Computed values

With DFT-PBEsol, we obtain for AlB2N3 (I-4m2) an electron band mass of 0.43 m_0.
With DFT (LDA), we obtain for fluorite CdF2 (Fm-3m) (at 5 GPa) an electron band mass of 0.38 m_0. In the lab, CdF2 (Fm-3m) at ambient pressure shows an electron mass of 0.4 m_e.
Calculations on 2H-SnS2 (biaxially strained by -1% in the (0001) plane) with DFT (LDA) yield an electron band mass of 0.36 m_0.
With r2SCAN+rVV10, we obtain for As1 Cd1 Li1 (F-43m) (lattice parameters set to LiZnAs values) an electron band mass of 0.09 m_0.
With DFT-PBE, we obtain for ordered CsI0.25Cl0.75 (Im-3m) an electron band mass of 0.35 m_0.
Calculations on ordered Ga0.25Al0.75N (I-42m) ((100) plane strained biaxially by -4.5%, remaining dimensions unchanged) with AM05 (remark: doubtful) yield an electron band mass of 0.37 m_0.
Calculations on cubic CeO2 (under uniaxial strain of -1% in the [111] direction) with DFT-PBEsol (remark: doubtful) yield an electron band mass of 3.16 m_0.
Calculations on K1 O3 Ta1 (Pm-3m) ((001) plane strained biaxially by -3.6%, remaining dimensions unchanged) with WC yield an electron band mass of 0.37 m_0. Measurements on unstrained K1 O3 Ta1 (perovskite, Pm-3m) find an electron mass of 0.69 m_e.
With DFT-PBE, we obtain for C1 Li2 N2 (I4/mmm) (under uniaxial strain of +2% in the [001] direction) an electron band mass of 0.74 m_0.
Calculations on chalcopyrite AgGaTe2 with PBEsol+D3(BJ) yield an electron band mass of 0.04 m_0.
Calculations on β-cristobalite SiO2 (I-42d) (at a pressure of 4 GPa) with DFT-r2SCAN yield an electron band mass of 0.51 m_0. Experimentally, SiO2 (amorphous) has an electron mass of 0.5 m_e (film, tunnelling effective mass, thermally grown thin oxide, Fowler-Nordheim tunnelling).
Calculations on zinc-blende SiGe (F-43m) (+1% biaxial strain in the (001) plane) with BLYP (remark: doubtful) yield an electron band mass of 0.03 m_0.
Calculations on Bi1 K1 Mg1 (P4/nmm) with DFT-PBE yield an electron band mass of 0.06 m_0.
With DFT-PBEsol, we obtain for ScGaAl2N4 (P-42m) an electron band mass of 0.31 m_0.
With DFT (LDA), we obtain for β-SrCN2 ((0001) plane strained biaxially by +1.6%, remaining dimensions unchanged) an electron band mass of 0.55 m_0.
Calculations on O3-NaCoO2 (R-3m) with DFT-PBE yield an electron band mass of 1.11 m_0.